gas-phase reaction TaCl5(NHMe2) → TaCl5 + HNMe2 | PBE0-D3(BJ) (remark: not checked against measurements) | bond strength as the dissociation enthalpy at T = 298 K 121.3 kJ mol⁻¹ | reaction entropy at 298 K and 1 bar 173 J/(mol K)
gas-phase reaction GaMe2(NMe2) → GaMe(NMe2) + Me | ωB97M-V//PBE0-D3(BJ) (remark: not checked against measurements) | bond strength as the dissociation enthalpy at T = 298 K 323.8 kJ mol⁻¹ | Gibbs energy change on reaction at 298 K and 1 bar 276 kJ mol⁻¹ | Gibbs energy change on reaction at 500 K and 1 bar 242 kJ mol⁻¹ | Gibbs energy change on reaction at 700 K and 1 bar 209 kJ mol⁻¹